Simulation summary

At the DFT-r2SCAN level, cubic In₂O₃ (space group Ia-3) in which Sc replaces 1.56% of the In atoms (4.8×10²⁰ cm⁻³) (periodic array of neutral dopants, site beside 6 O, at the undoped r2SCAN lattice, site symmetry 2, no spin-orbit coupling) (remark: not checked against measurements; another form is close in energy, and other methods may prefer it) shows a number of free carriers per dopant in the host's bands of 0.00. According to DFT-r2SCAN, anatase TiO₂:Zr (I41/amd) with Zr_Ti on 6.25% of Ti sites, 1.8×10²¹ cm⁻³ (periodic array of neutral dopants, at the undoped r2SCAN lattice, no spin-orbit coupling) (remark: not checked against measurements) has a number of free carriers per dopant in the host's bands of 0.00. According to LAK on r²SCAN geometries, anatase TiO₂:Ce (I41/amd) with Ce_Ti on 6.25% of Ti sites, 1.8×10²¹ cm⁻³ (periodic array of neutral dopants, at the undoped r2SCAN lattice, no spin-orbit coupling) (remark: not checked against measurements) has a number of free carriers per dopant in the host's bands of 0.00. At the r²SCAN on r²SCAN+rVV10 geometries level, fluorine-doped 2H-WSe₂ (P63/mmc) at a doping level of 3.2×10²⁰ atoms/cm³ (1% Se-site substitution) (bulk layered crystal, periodic array of neutral dopants, at the undoped r2SCAN+rVV10 lattice, site symmetry m, no spin-orbit coupling) (remark: not checked against measurements; another form is close in energy, and other methods may prefer it; one dopant per cell can't show mixed charge states) shows a number of free carriers per dopant in the host's bands of 0.00.